Calculated properties

LAK on r2SCAN geometries gives an In atom (bonded to 6 O; to 5 O without the defect; 2.83 Å from the defect) at an O vacancy holding one H (charge +1; as H on metal; the missing O was bonded to 4 In; nearest metals In at 1.9 Å, In at 2.4 Å, In at 2.4 Å, In at 2.8 Å and Zn at 3.5 Å) in a-In-Zn-O (cation ratio In:Zn = 2:1) (remark: such values missed their lab check, which had only other elements; a learned potential made the glass) a ¹¹⁵In NQCC (C_Q) of 373 MHz.

LAK on r2SCAN geometries predicts that an In atom (with a share of the trapped electrons; neighbours O at 2.17, 2.17, 2.24, 2.27 and 2.33 Å; H at 2.38 Å; nearest metal In at 3.09 Å; 1.96 Å from the defect) at an O vacancy holding one H (charge -1; as H on metal; the missing O was bonded to 2 In and 2 Ga; nearest metals In at 1.6 Å, In at 2.0 Å, Ga at 2.2 Å, Ga at 3.0 Å and Ga at 3.3 Å) in a-In-Ga-O (cation ratio In:Ga = 2:1) (remark: such values missed their lab check, which had only other elements; a learned potential made the glass; it may ionize in a larger cell; metals trap two of the electrons, and in HSE06 such forms are almost never as stable as charge +1; includes a lasting rearrangement of the glass) has a ¹¹⁵In NQCC (C_Q) of 166 MHz and a ηQ of 0.69.